Calculations on a Cu₆Al₅(100) slab (space group Cmmm) with DFT (r2SCAN) yield a work function of 4.65 eV.
With DFT (r2SCAN), we obtain for a RuZn₄(121) slab (space group I4/m) a work function of 4.65 eV.
Calculations on a Ti₃B₂(211) slab (space group P4/mbm) with DFT (r2SCAN) yield a work function of 3.75 eV.
With DFT (r2SCAN), we obtain for a Zr₆CN₂(103) slab (space group P4₂/mnm) a work function of 2.94 eV.